DFT results

compound, space group, case, theory, remark, result
niobium metal, #229, Pd_Nb, PBEsol on r²SCAN geometries, not checked against measurements, solution energy (against bulk Pd) -0.90 eV
glassy As2Se3, -, "one H2 molecule, guest in the most stable position of one cell, its centre 3.09 Å from the nearest atom of the empty glass, nearest guest–host pair H–As at 3.01 Å", rev-vdW-DF2 on r²SCAN+rVV10 geometries, not checked against measurements; a learned potential made the glass, "solution energy (from the free gas, negative if bound) -0.07 eV"
NbAl3, I4/mmm, "Rh on Al's site, the lowest of the inequivalent sites", PBEsol on r²SCAN geometries, not checked against measurements, solution energy (against bulk Rh and bulk Al) 0.02 eV
Ni dissolved interstitially in a-Si:H with 10% H, -, "charge 0 e, most stable site in each amorphous cell, cell-averaged", DFT-r2SCAN, not checked against measurements; a learned potential made the glass; the glass settled further in some cells, solution energy (against bulk Ni) -0.61 eV; solution energy (against a free Ni atom) -5.20 eV
Ni2Al3 intermetallic, #164, La_Ni, optB86b-vdW on r²SCAN geometries, not checked against measurements, solution energy (against bulk La and bulk Ni) 2.96 eV
an extra Ni atom in amorphous As2Se3, -, "charge +1, Fermi level at mid-gap, mean over cells' lowest sites", PBEsol on r²SCAN geometries, not checked against measurements; a learned potential made the glass; the guest binds to a flaw of the glass in some cells, solution energy (against bulk Ni) 0.05 eV; solution energy (against a free Ni atom) -5.40 eV
PtAl2, Fm-3m, "Nb on Al's site, rich limits set by the pure elements or spontaneous vacancies, ignoring other compounds", DFT-r2SCAN, not checked against measurements, "solution energy (Pt-rich, Nb from bulk Nb) 0.01 eV; solution energy (Al-rich, Nb from bulk Nb) 1.46 eV"
trinickel silicide, #221, "Rh_Ni, chemical-potential range limited by precipitation of the pure elements or by vacancies forming spontaneously, without other compounds as competing phases", DFT-r2SCAN, not checked against measurements, "solution energy (Ni-rich, Rh from bulk Rh) 0.19 eV; solution energy (Si-rich, Rh from bulk Rh) -0.39 eV"
ScAl, Pm-3m, Ti on Sc's site, DFT-r2SCAN, not checked against measurements, solution energy (against bulk Ti and bulk Sc) 0.59 eV
vanadium aluminum carbide, #194, Sn_V, optB86b-vdW on r²SCAN geometries, not checked against measurements, solution energy (against bulk Sn and bulk V) 4.32 eV
rhodium silicide, #62, Ca_Si, optB86b-vdW on r²SCAN geometries, not checked against measurements, solution energy (against bulk Ca and bulk Si) 2.38 eV
iridium dioxide, #136, "P_i, most stable site, P next to 3 O, host Ir displaced off the lattice sites, P taken from P2 gas", PBEsol on rescaled r²SCAN geometries, not checked against measurements, solution energy (without zero-point energy) 1.26 eV; solution energy (with zero-point energy from r2SCAN) 1.35 eV